Simulation summary

| crystal | system | functional | remark | zirconium 3d5/2 core-electron binding energy shift (ΔCEBE) from the same level in the substrate [eV] | Zr 3d5/2 initial-state shift vs. the substrate line [eV] | final-state contribution to the Zr 3d5/2 core-level shift relative to the substrate peak [eV] |
|---|---|---|---|---|---|---|
| bare (-111) surface of monoclinic ZrO2 | surface Zr atom (bonded to 6 O, and to F of the adsorbate; 0.9 Å below the adsorbate-free surface's top heavy atom; one of 3 alike) beside reacted WF6 (split into F5W (on O and Zr) and F (on Zr)), areal coverage of 0.75 per square nanometer | r²SCAN ΔSCF on r²SCAN+rVV10 geometries | its lab check passed, but had no case like this; other products may be lower; less sure for a transition metal in a compound | 0.27 | 0.11 | 0.16 |